First-principles data

When S-site N (N_S) in hexagonal WMoO₂S₂ (space group P6̄m2, hexagonal) (substitution level 1/8) is calculated with PET-MAD-S 1.6 (machine-learned potential) (remark: doubtful: it includes the strain energy of another functional's geometry), the substitution energy is 0.80 eV.
When Sb-site Pb (Pb_Sb) (next to 2 S, 1 Se and 3 Te) in monoclinic Sb₂SeSTe (space group P2/m, monoclinic) (substitution level 1/16) is calculated with LDA (remark: doubtful: it includes the strain energy of another functional's geometry), the substitution energy is -0.37 eV.
We ran PET-OMat-S (machine-learned potential) on Ge-site C (C_Ge) in triclinic GeSi₅ (space group P1̄, triclinic) (substitution level 1/4) and found that its substitution energy is 1.62 eV.
When Ti-site vanadium (site 2 of 2) in orthorhombic La₂Ti₂O₇ (space group Cmc2₁, orthorhombic) (substitution level 1/8) is calculated with PBEsol, the substitution energy is 2.21 eV.
When Bi substituting for Zr in ZrO2 (space group P42/nmc) (1 in 8) is calculated with PBE (remark: doubtful: it includes the strain energy of another functional's geometry), the substitution energy is 7.92 eV.
When Pd-site Au (Au_Pd) in tetragonal PdPb₂ (space group I4/mcm, tetragonal) (substitution level 1/8) is calculated with SevenNet-0 (machine-learned potential), the substitution energy is 0.41 eV.
When P substituting for S (next to 3 Sn) in MoSn3S8 (space group R-3m) (1 in 16) is calculated with PBE, the substitution energy is 1.31 eV.
When As-site Te (Te_As) (site 1 of 2) in trigonal Al₃As₂Sb (space group P3m1, trigonal) (substitution level 1/8) is calculated with PET-OMat-S+D3(BJ) (machine-learned potential), the substitution energy is 0.59 eV.
We ran MACE-MPA-0 (machine-learned potential) on C-site N (N_C) in tetragonal Ti₂C (space group I4₁/amd, tetragonal) (substitution level 1/8) and found that its substitution energy is -1.84 eV.
When Al substituting for Cd in CdHgSTe (space group R3m) (1 in 7) is calculated with r²SCAN (remark: doubtful), the substitution energy is -0.47 eV.
When Hf substituting for Ca in CaPd2Ge2 (space group I4/mmm) (1 in 5) is calculated with PET-OMAD-S (machine-learned potential), the substitution energy is 1.31 eV.
When Ge-site Ga (Ga_Ge) (next to 1 Mo, 5 Si and 4 W) in monoclinic W₂MoGe₂Si₄ (space group Cm, monoclinic) (substitution level 1/6) is calculated with PBE, the substitution energy is -0.15 eV.